DFT results

atomic F adsorbed on bare Co(0001), coverage 1.19 per nm²; vdW-DF2; shortest bond from adsorbate F to surface Co: 2.11 Å